Calculated properties

1. CsBr4Cl (I41/amd): r2SCAN+rVV10 shifted to the HSE06 gap n∞ 2.56, optical dielectric constant 6.55, real refractive index (589 nm) 3.87, birefringence in the long-wavelength limit 1.302, birefringence (λ = 589 nm) 2.962, absorption threshold for vertical transitions at α = 1 μm⁻¹ 2.37 eV
2. RbVF4·2H2O (C2/c, monoclinic): r2SCAN+U Weiss temperature 0.31 K
3. Ba5In4Te4Se7 (Imm2): r2SCAN+rVV10 electron density-of-states effective mass 0.25 m_e, effective density of states at the conduction band edge at 300 K 3.1e+18 cm⁻³, energy offset of the second conduction band from the first 0.16 eV, mh* 1.1 m_e, density-of-states mass md* for holes 1.5 m_e, effective density of states for holes at T = 300 K 4.6e+19 cm⁻³
4. K3Pm2TbS6 (C2/m): r2SCAN+rVV10 shifted to the HSE06 gap (remark: 4f levels left out) absorption threshold for vertical transitions at α = 1 μm⁻¹ 3.71 eV, theoretical absorption threshold measured from the band-gap energy 0.56 eV, absorption threshold for vertical transitions at α = 10 μm⁻¹ 3.81 eV, absorption coefficient at 589 nm from direct transitions 0.00 per μm, ideal solar cell efficiency η (thickness L = 0.5 μm, direct absorption) 0.5 %
5. Ag2 Bi1 Te3 (Cmcm, orthorhombic): r2SCAN+rVV10 mean Bader charge on silver atoms 0.22 e, mean Bader charge on bismuth atoms 0.72 e, mean Bader charge on tellurium atoms -0.39 e
6. O6 Pd2 Rb2 Zn1 (C2/m, monoclinic): DFT (r2SCAN) E_f -1.09 eV/atom
7. In2 Pd2 Sn1 (Pmmn, orthorhombic): DFT (r2SCAN) energy width ΔE of the hyperbolic window 0.00 eV, average interband ε₂ between 800 and 2500 nm 34
8. Nb4WSi3 (I4/mcm): DFT (r2SCAN) Nb 4d PDOS per atom integrated over occupied states 4.4, centroid of the occupied Nb 4d PDOS (EF = 0) -2.57 eV, W 5d PDOS per atom integrated over occupied states 5.0, centroid of the occupied W 5d PDOS (EF = 0) -3.06 eV, Si 3p PDOS per atom integrated over occupied states 2.8, centroid of the occupied Si 3p PDOS (EF = 0) -3.87 eV